Calculated properties

1. ScYCs₂O₄ (#164): PBEsol lowest zone-centre optic mode frequency (negative when imaginary) 48.91 cm⁻¹, average high-frequency dielectric constant 4.456, static refractive index n(0) averaged over directions 2.111, birefringence Δn (n_e − n_o) -0.068
2. ZrMnY₂S₆ (#146): PET-OMat-S (machine-learned potential) compression modulus 65 GPa